Simulation summary

orthorhombic Ba₂GaTe₅Y in Cmc2₁ by r2SCAN+rVV10 -> mean onsite force constant of the barium atoms 60 N/m, mean onsite force constant of the yttrium atoms 98 N/m, mean onsite force constant of the gallium atoms 106 N/m, mean onsite force constant of the tellurium atoms 78 N/m
Sr3CoRhO6 in C2/c by r2SCAN+U -> mean onsite force constant of the strontium atoms 125 N/m, mean onsite force constant of the cobalt atoms 111 N/m, mean onsite force constant of the rhodium atoms 559 N/m, mean onsite force constant of the oxygen atoms 158 N/m
NdAg2Ge2 in I4/mmm by r2SCAN -> mean onsite force constant of the neodymium atoms 77 N/m, mean onsite force constant of the silver atoms 75 N/m, mean onsite force constant of the germanium atoms 125 N/m
monoclinic Mg₃O₁₄P₄Sr in P2₁/c by r2SCAN -> mean onsite force constant of the strontium atoms 94 N/m, mean onsite force constant of the magnesium atoms 152 N/m, mean onsite force constant of the phosphorus atoms 1051 N/m, mean onsite force constant of the oxygen atoms 371 N/m
trigonal As₄CaMg₅ in P3̄m1 by r2SCAN -> mean onsite force constant of the calcium atoms 66 N/m, mean onsite force constant of the magnesium atoms 82 N/m, mean onsite force constant of the arsenic atoms 110 N/m
hetaerolite (Mn₂O₄Zn) by r2SCAN+U -> mean onsite force constant of the zinc atoms 157 N/m, mean onsite force constant of the manganese atoms 330 N/m, mean onsite force constant of the oxygen atoms 212 N/m
La3CuGeSe7 in P63 by r2SCAN+rVV10 -> mean onsite force constant of the lanthanum atoms 106 N/m, mean onsite force constant of the copper atoms 85 N/m, mean onsite force constant of the germanium atoms 218 N/m, mean onsite force constant of the selenium atoms 109 N/m
rhombohedral SnSrTe₂ in R3̄m by r2SCAN+rVV10 -> mean onsite force constant of the strontium atoms 63 N/m, mean onsite force constant of the tin atoms 39 N/m, mean onsite force constant of the tellurium atoms 58 N/m